First-principles data

Sn₂Zn₂As₃N [C2] was studied in HSEsol, where its net magnetization equals 0.00 μB per atom.
Substitutional K on the Ba site (K_{Ba}) in HfBa₄O₆ [R3̄c] was studied in the study of a defect (r2SCAN, against HSE06's band edges, with one trapped carrier's self-interaction removed), where its dopant E_form (mid-gap Fermi level) equals -1.33 eV.